Task: estimate the MACE-MPA-0 (machine-learned potential) result for germanium(II) sulfide (P6<sub>3</sub>/mmc) (remark: doubtful: it includes the strain energy of another functional's geometry).
Answer: ΔE<sub>f</sub> -0.15 eV/atom
In experiments on GeS (Pnma), the formation enthalpy is -69 kJ/mol (298 K).

Task: estimate the LDA result for Ni<sub>2</sub>CoMo (F-43m) (remark: doubtful: it includes the strain energy of another functional's geometry).
Answer: ΔE<sub>f</sub> 0.08 eV/atom